Computed values

At the r²SCAN, harmonic level, the lithium aluminum oxide LiAlO2 in P-3m1 shows a r2SCAN-calculated lowest optical vibrational frequency at Γ (minus sign for imaginary modes) of 32 cm-1, a maximum Γ-point phonon frequency ω_max (r²SCAN, no non-analytic term correction) of 859 cm-1, a DFT (r2SCAN) frequency of the lowest-lying period-doubling lattice mode (imaginary taken as negative) of 16 cm-1, a r²SCAN minimum phonon frequency (negative if imaginary, otherwise set to 0) of 0 cm-1, a highest r2SCAN phonon frequency of 860 cm-1 and a r²SCAN mean phonon frequency of 456 cm-1.

At the r²SCAN, harmonic level, the Pa-Al compound PaAl4 in I4/mmm shows a r2SCAN-calculated lowest optical vibrational frequency at Γ (minus sign for imaginary modes) of 110 cm-1, a maximum Γ-point phonon frequency ω_max (r²SCAN, no non-analytic term correction) of 437 cm-1, a DFT (r2SCAN) frequency of the lowest-lying period-doubling lattice mode (imaginary taken as negative) of 34 cm-1, a r²SCAN minimum phonon frequency (negative if imaginary, otherwise set to 0) of 0 cm-1, a highest r2SCAN phonon frequency of 454 cm-1 and a r²SCAN mean phonon frequency of 225 cm-1.

At the r²SCAN, harmonic level, the barium actinium gallium oxide BaAcGaO4 in I4mm shows a r2SCAN-calculated lowest optical vibrational frequency at Γ (minus sign for imaginary modes) of 88 cm-1, a maximum Γ-point phonon frequency ω_max (r²SCAN, no non-analytic term correction) of 547 cm-1, a DFT (r2SCAN) frequency of the lowest-lying period-doubling lattice mode (imaginary taken as negative) of 54 cm-1, a r²SCAN minimum phonon frequency (negative if imaginary, otherwise set to 0) of 0 cm-1, a highest r2SCAN phonon frequency of 660 cm-1 and a r²SCAN mean phonon frequency of 266 cm-1.

At the r²SCAN, harmonic level, the La-Th-Ni compound LaThNi4 in P4/nmm shows a r2SCAN-calculated lowest optical vibrational frequency at Γ (minus sign for imaginary modes) of 39 cm-1, a maximum Γ-point phonon frequency ω_max (r²SCAN, no non-analytic term correction) of 231 cm-1, a DFT (r2SCAN) frequency of the lowest-lying period-doubling lattice mode (imaginary taken as negative) of -49 cm-1, a r²SCAN minimum phonon frequency (negative if imaginary, otherwise set to 0) of -49 cm-1 and a highest r2SCAN phonon frequency of 234 cm-1.